Task: estimate the r²SCAN+rVV10//rev-vdW-DF2 result for the elementary step AlH(CH3)2Cl* + * → AlH(CH3)Cl* + CH3* on Al-terminated NiAl(100) (remark: the same calculation in rev-vdW-DF2 missed its lab check; a bond is so stretched that an adsorbate may be little more than its pieces; the path may not begin at the reactant's pose; no saddle, as the path falls straight to the products; the top lies below the separated reactants or products).
Answer: proposed-path barrier height above the adsorbed initial state -0.09 eV

Q: What does optB88-vdW//rev-vdW-DF2 give for the reaction MoCp2Cl2* → MoCpCl2* + (Cp)* on Mo(110) precovered with 9.1 CO per nm² (1.75 nm² cell) (remark: the same calculation in rev-vdW-DF2 missed its lab check on clean surfaces' barriers; an adsorbed state may be short-lived; the barrier may be far too high, as the path may not begin at the reactant's lowest pose; no saddle, and the path may rise further)?
A: The proposed-path barrier height above the adsorbed initial state is 1.25 eV.